r2SCAN+rVV10 gives reconstructed bare β-Ga2O3(010) after substitution of F for O (2.9 O sites per nm², 2 F per site) (1.37 nm² supercell) (remark: a rebuilt layer, which a real surface needn't reach) a mean Bader charge (added F bonded to 2 Ga) of -0.76 e and a mean F-Ga bond length (added F bonded to 2 Ga) of 1.924 Å.
ωB97M-V/SMD//B3LYP-D4 gives the fifth transition state in the aqueous cleavage of the Si-N bond of SiF3-NHSiH3 (a cluster model of silicon nitride) by H2F3⁻ (3 further explicit waters, etchant at 1 mol/L, associative path; at this point: Si-N breaks) a Si-N Wiberg bond order (bond to the leaving group) of 0.05, an intrinsic atomic orbital charge on the central Si of 2.04 e and an intrinsic atomic orbital charge on the leaving N of -1.02 e.
DD-RSH-CAM predicts that a F interstitial (F_i) in 4H-SiC (remark: a lower state may be missing; this method missed its lab check) has a transition level above valence band (+1/-1) of 1.09 eV and a transition level below conduction band (+1/-1) of 2.25 eV.
ωB97M-V//ωB97X-D3(BJ) predicts that dissociative electron attachment to gas-phase SiOFBr yielding F⁻ and SiOBr (remark: not checked against measurements) has a thermochemical threshold energy at 0 K of 2.71 eV.
LDA gives wurtzite Al0.67Sc0.33N with La on 16.7% of the cation sites ((0001) film at +3% biaxial strain, one quasi-random Al24Sc16La8N48 cell, single domain) (remark: not checked against measurements) a piezoelectric constant e33 of 3.01 C/m², a piezoelectric constant e31 of -0.62 C/m², a piezoelectric constant e15 of -0.31 C/m² and a piezoelectric constant e31,f of a clamped film of -2.87 C/m².
ωB97M(2)//PBE0-D3(BJ) predicts that the gas-phase reaction MnBr2 → MnBr + Br has a bond dissociation enthalpy at 298 K of 378.0 kJ/mol.
ωB97X-D3(BJ) predicts that gaseous Sc(NCO)3 (name: tris(isocyanato)scandium) has a zero-point energy of 1.083 eV.
HSE06 predicts that a Cu substitutional on Zr (Cu_Zr) in polar orthorhombic ZrO2 (remark: less sure for a partly filled d or f shell; the carriers may be the host's own; a charge may not be stable; the host's gap may be too narrow; this method missed its lab check) has a transition level above valence band (+4/+3) of 0.61 eV and a transition level below conduction band (+4/+3) of 4.92 eV.